{"compound": "CHF₃ adsorbed on α-cristobalite SiO₂(101) with 4.9 F per nm²", "system": "molecular adsorption, coverage 0.61 nm⁻²", "method": "ωB97M-V//r2SCAN+rVV10", "remark": "not checked against measurements", "energy of adsorption, negative when adsorption is favorable [eV]": -0.26}
{"compound": "zinc-blende GaAs", "system": "W_Ga center, charge state 0, S = 1/2, approximately D2d symmetry", "method": "PBEsol on HSE06 geometries", "remark": "the ground state is unsure", "total spin population on the As atoms [electrons]": 0.12, "total spin population on the Ga atoms [electrons]": 0.17, "total spin population on the W atoms [electrons]": 0.71}
{"compound": "(2×1)-reconstructed Si(100) surface with each dimer atom capped by one F", "system": "C atom (in C9H17N2Zr; bonded to H, 2 C and Zr; one of 5 alike) of reacted ZrCp(NMe2)3 (split into C9H17FN2Zr (with F from the slab, on F) and C2H6N (on Si)), adsorbate coverage of 0.85 per nm²", "method": "PBEsol ΔSCF on r2SCAN+rVV10 geometries", "remark": "not checked against measurements; other products may be lower", "C 1s XPS binding-energy shift vs. the C with H, 2 C and Zr neighbors in gas-phase CpZr(NMe2)3 [eV]": 0.32}
{"compound": "baddeleyite-type HfO₂", "system": "N_O-Ta_Hf pair, on O bonded to 3 Hf at 2.08 Å on average, magnetization 1 μB per cell at charge +3 and 0 μB per cell at charge +2, not the lowest-energy form at charge +2", "method": "HSE06 + one-dimensional multiphonon theory", "remark": "one charge is never the lowest (negative U); the pair isn't bound at some charges; the host also self-traps holes; the repulsion is overstated; such values missed their lab check badly, and real capture can be far faster", "direct multiphonon hole capture cross-section at room temperature, charge state +2 [cm²]": 2.9e-20, "direct multiphonon hole capture cross-section at 150 K, charge state +2 [cm²]": 5.7e-22, "direct multiphonon hole capture cross-section at 450 K, charge state +2 [cm²]": 1.9e-19, "nonradiative hole capture coefficient at room temperature, direct multiphonon emission, for a centre initially in charge state +2 [cm³/s]": 1.9e-13, "Ea of the hole-capture cross-section σp(T) around 300 K (initial charge state q = +2) [eV]": 0.13}
{"compound": "ring-opening step cyclo[CCHCHCHCHCH]* -> CHCHCHCHCCH* on the Cu(111) surface", "method": "RPBE//rev-vdW-DF2", "barrier height from the adsorbed reactant to the transition state [eV]": 2.95}
{"compound": "cubic Y₂O₃", "system": "N_O-V_O pair, charge -1, C1 symmetry, local vibrational mode: the only one", "method": "r2SCAN", "remark": "its lab check passed, but had no case like this; may lie within the host's longitudinal optical band", "mode frequency (harmonic) [cm^-1]": 626}
{"compound": "Σ3 (112)[11̄0] symmetric tilt CSL boundary in CsCl-type RhAl with Al substituted by Ta", "system": "replacing Al at the most compressed boundary site, coverage of one solute atom per 0.87 nm²", "method": "r2SCAN", "remark": "not checked against measurements", "energy of the segregated solute minus that of the solute on a substitutional site in bulk RhAl [eV]": -0.51}
{"compound": "3C-SiC", "space_group": "F4̄3m", "system": "Au_Si center, 3C polytype, charge -2, spin 1/2, about Cs symmetry, nucleus: Si with 4 C at 1.81 to 1.90 Å, 4.99 Å from the atom with the most spin", "method": "r2SCAN on HSE06 geometries", "Voronoi spin population of the atom [electrons]": 0.009}
{"compound": "non-crystalline In-Ga oxide of metal composition In:Ga = 1:1", "system": "In atom (with a share of the trapped electrons; neighbours O at 2.17, 2.18, 2.18 and 2.24 Å; nearest metal Ga at 3.09 Å; 1.96 Å from the defect) at an O vacancy (charge 0; the missing O was bonded to 3 In and 1 Ga; nearest metals Ga at 1.5 Å, In at 2.0 Å, In at 2.4 Å, In at 2.5 Å and Ga at 3.5 Å)", "method": "r2SCAN", "remark": "not checked against measurements; a learned potential made the glass; with the core hole its sign may differ", "initial-state contribution to the In 1s binding energy shift from the average over In atoms in the defect-free film [eV]": 0.27, "ΔEB(In 1s, initial state) with respect to the same site in the defect-free cell [eV]": 0.20}
{"compound": "MgZn7Se8", "space_group": "F-43m", "system": "Nb on Mg's site, an ordered alloy", "method": "DD-RSH-CAM", "minimum stable charge q_min [e]": 0.00}
{"compound": "wurtzite AlN", "system": "B_Al-Sc_Al pair, charge +1, spin 1/2, about Cs symmetry, nucleus: N with 4 Al at 1.87 to 1.90 Å, 2.91 Å from the atom with the most spin, mean of 2 alike", "method": "r2SCAN on HSE06 geometries", "quadrupolar coupling constant CQ for nitrogen-14 [MHz]": 0.17, "Voronoi spin population of the atom [electrons]": 0.047}
{"compound": "initially clean InP(110) after adsorption of 2.7 F atoms per nm²", "system": "removal of one surface atom as InF3(g), 1.47 nm² slab cell", "method": "RPBE//r2SCAN+rVV10", "remark": "not checked against measurements; a rebuilt layer, which a real surface needn't reach; an upper bound", "lowest removal energy found among the sites, with any ligands supplied by the surface [eV]": 4.31}
{"compound": "solute Si at a Σ = 3 (110) twist boundary in BCC W", "system": "0.85 nm² per solute atom", "method": "r2SCAN", "remark": "not checked against measurements", "energy change on moving the solute from a substitutional site in bulk W to its most stable site on either fracture surface [eV]": -1.68}
{"compound": "amorphous 4:2:3 indium-gallium-zinc oxide", "system": "O atom (neighbours Ga at 1.87 Å (which has 5 O), Zn at 1.97 Å (4 O), In at 2.11 Å (6 O); 3.07 Å from the defect) at an O vacancy (charge 0; the missing O was bonded to 1 In, 1 Ga and 1 Zn; nearest metals In at 1.4 Å, Zn at 1.9 Å, Zn at 2.7 Å, Ga at 3.1 Å and In at 3.4 Å), broadened by 1 eV, energy scale aligned to the experimental peak of ZnO", "method": "r2SCAN with half a core hole", "remark": "not checked against measurements; a learned potential made the glass", "oxygen K-edge photoabsorption cross section at peak 1 of 3 [Mb]": 1.26, "O K-edge XANES peak height (absolute cross section, 2nd of 3 peaks) [Mb]": 0.97, "σ_peak (O K-edge XAS, peak 3 of 3) [Mb]": 1.00}
{"compound": "wurtzite GaN", "space_group": "P6₃mc", "system": "Sc_Ga-Nᵢ pair, spin-1/2 center with charge +2, near-Cs symmetry", "method": "DD-PBE0 on HSE06 geometries", "total spin population on the Ga atoms [electrons]": 0.08, "total spin population on the N atoms [electrons]": 0.89, "total spin population on the Sc atoms [electrons]": 0.02}
{"compound": "bare Mo(110)", "system": "band of the bend of CH bonded to two C and two Mo (mixed with the bend of CH bonded to two C and Mo; C-C stretch of CH bonded to two C and Mo; the 4th highest in wavenumber of 7 such; 2 modes per cell) at the reacting site before the step C5H5* + H* → CpH (earlier: CpH dissociates at a bond to H), 1.1 nm² cell", "method": "r2SCAN+rVV10", "contribution of the assigned motion to the band [%]": 50}